First-principles data

According to DD-RSH-CAM, a F substitutional on S in zinc-blende ZnS has a nearest-neighbor F-Zn distance (charge state +1) of 2.01 Å, a F dopant offset from the lattice site at q = +1 of 0.41 Å, a nearest-neighbor F-Zn distance (charge state -1) of 1.92 Å and a F dopant offset from the lattice site at q = -1 of 1.21 Å.